First-principles data

When the (111) surface of Ru2ZrAl (space group P4/mmm) is calculated with r²SCAN, the WF is 4.43 eV.